Calculated properties

SrIr3In2 (P6/mmm) | SCAN+rVV10 | theoretical band-gap energy 0.00 eV
Ga₃In₂Mg₃ (Immm) | rSCAN | theoretical band-gap energy 0.00 eV